formula; case; functional; remark; initial-state Si 2p binding-energy shift from the perfect crystal (one atom 4.2 Å from the defect's centre) [eV]; initial-state Si 2p binding-energy shift from the perfect crystal (one atom 4.4 Å from the defect's centre) [eV]; initial-state Si 2p binding-energy shift from the perfect crystal (mean over 2 atoms 4.8 Å from the defect's centre) [eV]; initial-state Si 2p binding-energy shift from the perfect crystal (one atom 5.5 Å from the defect's centre) [eV]
Si; substitutional As atom adjacent to a N interstitial defect, charge state 0; r²SCAN; "such values missed their lab check; one k-point can split like atoms by about 0.3 eV; the frozen core may make Si's shifts 10 to 20% too large"; 0.20; -0.07; -0.26; 0.02